Simulation summary

DFT-LDA gives a neutral Mo-on-Co antisite defect (Mo_{Co}) (next to 6 Co, 1 Mo, 2 Ni and 3 Ti) in Ti2MoCo6Ni3 (space group R3m) (36-atom host supercell) a density of states within about 0.4 eV of the Fermi level of 1.023 states/eV per atom.
hybrid DFT (HSE06) gives SrPbSSe (space group R3m) a volume of 29 Å³ per atom.
rev-vdW-DF2 predicts that a (0001)-oriented film of NbRu3 (with a thickness of about 9 Å) has a calculated band gap of 0.0 eV.
DFT (r2SCAN) gives substitutional Ga on the Cu site (Ga_{Cu}) (site 2 of 2) in famatinite Cu3SbS4 (1 out of 12) a density of states within about 0.4 eV of the Fermi level of 0.345 states/eV per atom.
vdW-DF-cx gives substitutional Ge on the Nb site (Ge_{Nb}) in scandium niobate (space group Pnc2) (1 out of 8) (remark: doubtful: it includes the strain energy of another functional's geometry) a substitution energy of 6.1 eV.
DFT (PBEsol) gives La substituting for Sr in Sr3Pt (space group P312) (1 in 18) a substitution energy of 0.1 eV.
hybrid DFT (HSE06) gives YHfCu4(101) (space group P4/mmm) (thickness t = 9.3 Å) (remark: doubtful: it includes the strain energy of another functional's geometry) a surface energy of 1.8 J/m².
PET-OMat-S (machine-learned potential) predicts that Ca3Hf2TaN6 (space group C2/m) has a formation energy of -1.5 eV per atom.
DFT (PBEsol) predicts that V substituting for Mo in Sr2FeMoO6 (space group I4/m) (1 in 4) has a density of states within about 0.4 eV of the Fermi level of 0.206 states/eV per atom, a spin polarisation near the Fermi level of -63.70 %, a net spin moment of the cell of 17 μB and a largest spin moment on one atom of 3.663 μB.
DFT (r2SCAN) gives a neutral Al vacancy defect (Vac_{Al}) in NbRu3Al2 (space group P4/mmm) (24-atom host supercell) a density of states within about 0.4 eV of the Fermi level of 0.569 states/eV per atom.
r2SCAN+D3(BJ)-ATM gives the (010) surface of Ca2Zn3In (space group Cm) (4.5 Å film) a work function of 3.3 eV.
DFT (PBEsol) predicts that Al substituting for Zn (site 2 of 2) in Hf2Zn3Ga (space group Fmmm) (1 in 18) has a density of states within about 0.4 eV of the Fermi level of 0.416 states/eV per atom.
hybrid DFT (HSE06) predicts that a neutral La-on-Al antisite defect (La_{Al}) (site 2 of 5) in La2AgAl7 (space group P-4m2) (40-atom host supercell) has a density of states within about 0.4 eV of the Fermi level of 0.320 states/eV per atom.
DFT (r2SCAN) predicts that a neutral Ir vacancy in Na2LiIrCl6 (space group R3) (40-atom cell) has a mean outward shift of the defect site's first shell of neighbours of 0.399 Å and a largest shift of a host atom of 0.927 Å.
MACE-MPA-0 (machine-learned potential) gives MoZnInF6 (space group P312) an elastic constant C44 of 9.47 GPa, a Poisson's ratio (Hill average) of 0.325, a longitudinal speed of sound in a polycrystal of 3.501 km/s, a transverse speed of sound in a polycrystal of 1.781 km/s and an elastic Debye temperature of 225.8 K.
DFT (r2SCAN) gives Se substituting for S (4-fold site) in MgTi4S8 (space group R-3m) (12.5% Se) a lattice constant a of 6.887 Å, a lattice constant c of 18.68 Å, a mean distance from the doped site to its 4 nearest neighbours of 2.603 Å and a change in volume per atom of 2.099 %.
hybrid DFT (HSE06) gives Ta2MoSi2 (space group P4/mbm) a density of states within about 0.4 eV of the Fermi level of 0.442 states/eV per atom.
hybrid DFT (HSE06) predicts that SiGeO4 (space group I-4) has a volume of 16 Å³ per atom.
hybrid DFT (HSE06) gives Al2C(11-20) (space group P63/mmc) (thickness t = 9.3 Å) a calculated smallest direct gap of 0.533 eV.
vdW-DF-C09 gives LiCdInSe3(010) (space group Cm) (thickness t = 4.2 Å) an ionization energy of 6.1 eV.
DFT (r2SCAN) predicts that Sc2Rh4Zn2B (space group I4/mmm) has a formation energy of -0.8 eV per atom.
MS-B86bl gives Hf4InGaN2 (space group P-6m2) (remark: doubtful: it includes the strain energy of another functional's geometry) a formation energy of -1.1 eV per atom.
PBEsol+D3(BJ) predicts that MgCd2STe2(010) (space group Cm) (thickness t = 11.0 Å) (remark: doubtful: it includes the strain energy of another functional's geometry) has a surface energy of 0.6 J/m².
r2SCAN+rVV10 gives Ir substituting for Hf (10-fold site) in Hf3Te2 (space group I4/mmm) (1 in 15) (remark: doubtful) a substitution energy of 0.4 eV.